Calculated properties

Calculations on orthorhombic Sc3O4I (Cmcm, #63) with r²SCAN shifted to the HSE06 gap yield a refractive index at long wavelengths of 2.16, an electronic permittivity of 4.68, a refractive index at 589 nm of 2.22, a birefringence at long wavelengths of 0.028, a birefringence at 589 nm of 0.033 and a Abbe number of 27. Calculations on the Mössbauer hyperfine parameters of 121Sb in tetragonal Mg2Pt8Sb (P4/mmm, #123) with r²SCAN yield an isomer shift against InSb (Sb) of 2.20 mm/s, a quadrupole coupling (Sb) of 0.58 mm/s, a field gradient Vzz (Sb) of -1.33 ×10²¹ V/m² and a field gradient's asymmetry (Sb) of 0.00. Calculations on Sc11Zn4Al9 (Cmmm) with r²SCAN yield a mean Bader charge (Sc) of 1.35 e, a mean Bader charge (Zn) of -1.59 e and a mean Bader charge (Al) of -0.94 e. Calculations on tetragonal CaVMnP2 (I-4m2, #119) with r²SCAN yield an electrons per atom (filled shells, V 3d) of 4.0, a band centre from the Fermi level (filled shells, V 3d) of -2.02 eV, an electrons per atom (filled shells, Mn 3d) of 5.7, a band centre from the Fermi level (filled shells, Mn 3d) of -2.82 eV, an electrons per atom (filled shells, P 3p) of 4.2 and a band centre from the Fermi level (filled shells, P 3p) of -3.71 eV. Calculations on tetragonal KBa2Ga2F11 (I4/mmm, #139) with r²SCAN yield a field gradient Vzz (K) of -0.90 ×10²¹ V/m², a field gradient's asymmetry (K) of 0.00, a quadrupole coupling size (K) of 1.31 MHz, a highest NQR line (K) of 0.656 MHz, a field gradient Vzz (Ba) of -3.54 ×10²¹ V/m² and a field gradient's asymmetry (Ba) of 0.00. Calculations on orthorhombic Y7Ga2Te2 (Imm2, #44) with r²SCAN yield a nearest neighbours (Y–Ga) of 2.94 Å and a nearest neighbours (Y–Te) of 3.10 Å. With r²SCAN, we obtain for tetragonal Li2PaPd5 (I4/mmm, #139) an electrons per atom (filled shells, Pa 6d) of 3.2, a band centre from the Fermi level (filled shells, Pa 6d) of -3.76 eV, an electrons per atom (filled shells, Pa 5f) of 1.6, a band centre from the Fermi level (filled shells, Pa 5f) of -2.67 eV, an electrons per atom (filled shells, Pd 4d) of 9.2 and a band centre from the Fermi level (filled shells, Pd 4d) of -3.49 eV. Calculations on hexagonal Zr2CoPTe (P6_3/mmc, #194) with r²SCAN yield a quadrupole coupling size (Co) of 7.12 MHz, a highest NQR line (Co) of 1.53 MHz, a field gradient Vzz (P) of 1.33 ×10²¹ V/m², a field gradient's asymmetry (P) of 0.00, a field gradient Vzz (Te) of 8.36 ×10²¹ V/m² and a field gradient's asymmetry (Te) of 0.00. With r²SCAN, we obtain for K3LiZn2H8 (P-3m1) a bulk modulus of 22 GPa. Calculations on rhombohedral Cs2RbVF6 (R-3m, #166) with r²SCAN+U yield an electron density of states mass of 16 m_e, an effective density of conduction states at 300 K of 1.6e+21 per cm³, a distance to the next conduction band of its spin of 2.14 eV, a distance to the conduction bottom of the other spin of 1.22 eV, a hole density of states mass of 27 m_e and an effective density of valence states at 300 K of 3.6e+21 per cm³. With r²SCAN, we obtain for Zr3Ru (Cmcm) a field gradient Vzz (Ru) of 10.1 ×10²¹ V/m², a field gradient's asymmetry (Ru) of 0.01, a quadrupole coupling size (Ru) of 112 MHz and a highest NQR line (Ru) of 33.7 MHz. Calculations on monoclinic LaSb3Se6 (P2_1/m, #11) with r²SCAN+rVV10 yield a hole mass (at 3° from the normal to the ab plane) of 0.74 m_e, a hole mass (along b) of 1.1 m_e and a hole mass (at 3° from a) of 4.1 m_e.